Simulation summary

HSE06+BSE gives C7H8S in P21 (+3.6% biaxial strain in the (010) plane) a binding energy of the first direct exciton of 1.320 eV and a n_BSE(589 nm) of 1.854.
r2SCAN0 predicts that AlSBr in P3m1 has a calculated minimum direct energy gap of 4.775 eV.
SG4 predicts that PdAl8 in I4/mmm has a volume of 15.7 A^3/atom.
HLE17 gives CdZn3S2Se2 in Cmm2 (in the PbZn3S2Se2 lattice) a calculated minimum direct energy gap of 1.702 eV.